formula	space group	case	functional	remark	result
RbK4CuAs2	R-3m	in the unit cell of RbK4CuSb2	DFT-r2SCAN	-	mean electron mass 0.20 electron masses
Mo2VSe2Te4	P3m1	-	DFT (LDA)	-	largest spin moment on one atom 0.757 μB
Cu4ZnHgSn2Se4Te4	Amm2	-	DFT-PBEsol	-	volume 26.0 Å³ per atom
Ta2VFe3	P63/mmc	-	DFT-r2SCAN	doubtful	lattice constant a 4.897 Å; lattice constant c 7.960 Å; density 11.66 g/cm³; mean distance to the nearest neighbour 2.552 Å
ordered In0.6Ga0.4As	I-4m2	in the unit cell of In3Ga2Sb5	DFT-HSE06	-	calculated band gap 0.00 eV
Pb3Zn2S2Te3	Cm	-	PET-OMAD-S (machine-learned potential)	-	lowest optical phonon at the zone centre (negative if imaginary) 21.41 cm⁻¹
CdSnSeTe	-	isolated sheet, strained -1% along both in-plane axes	DFT-PBEsol	-	energy relative to the unstrained cell 1.484 meV/atom; mean in-plane stress, positive in tension -0.354 N/m
TlHBr2	I4/mcm	-	DFT-PBEsol	-	static permittivity 19.6
Mg4Zn2Se5Te	P3m1	-	DFT-PBEsol	-	volume 25.9 Å³ per atom
Co3AgCu2Au2	R3m	-	WC	-	net moment 0.66 μB per atom
Sr3NiN2O	P4/mmm	-	SOGGA	not the ground state	net moment 0.26 μB per atom
HfTi2Ga4	Immm	-	DFT (LDA)	-	calculated band gap 0.00 eV